Simulation summary

Task: estimate the ωB97M-V//r2SCAN+rVV10 result for HfCl4 adsorbed on amorphous Al2O3 (F: 7.2 nm⁻²) (coverage 0.90 per nm², intact) (remark: not checked against measurements; one small patch, and a learned potential made the glass; the surface is metastable, as it has a lower form; at best metastable, as a reacted form is lower in r2SCAN+rVV10).
Answer: E_ads (negative for stable adsorption) -1.70 eV